First-principles data

## YAsTe (Pnma)
r²SCAN+rVV10 results
formation energy per atom: -1.39 eV atom⁻¹